First-principles data

monoclinic ZrO2, space group P21/c, doped with scandium (6.25% of cation sites) and containing 1.56% compensating oxygen vacancies, in-plane cell vectors of the polar phase's (111) plane scaled by -1% biaxial strain, own orientation of lowest energy, one special quasi-random Zr30Sc2O63 cell / r²SCAN+rVV10 (remark: the monoclinic phase is strongly distorted) / average Bader charge of Sc: 2.12 e / average Bader charge of Zr: 2.69 e / average Bader charge of O: -1.35 e